1. wurtzite GaN (P6₃mc, hexagonal), germanium incorporated on the nitrogen sublattice (GeN), charge +1, spin 1, about C3v symmetry, nucleus: Ga with 4 N at 1.94 to 1.97 Å, 3.69 Å from the atom with the most spin, mean of 6 alike: DD-PBE0 on HSE06 geometries ⁶⁹Ga quadrupole coupling constant 8.09 MHz, Voronoi atomic spin population ρ -0.001 electrons
2. beta-Ga₂O₃, missing gallium atom (VGa), charge -1, spin 1, on the Ga site with 4 O at a mean 1.84 Å, about C2h symmetry, nucleus: Ga with 4 O at 1.82 to 1.86 Å, 4.28 Å from the atom with the most spin, mean of 2 alike: PBEsol on HSE06 geometries ⁶⁹Ga quadrupole coupling constant 15.0 MHz, Voronoi atomic spin population ρ 0.000 electrons
3. InGaZnO4 (P2/m), Mg on Zn's site next to interstitial O, Ga and Zn ordered in rows, charge +1, spin 1/2, about Cs symmetry, nucleus: Ga with 5 O at 1.87 to 2.14 Å, 4.49 Å from the atom with the most spin, mean of 2 alike: PBEsol on HSE06 geometries ⁶⁹Ga quadrupole coupling constant -8.97 MHz, Voronoi atomic spin population ρ 0.001 electrons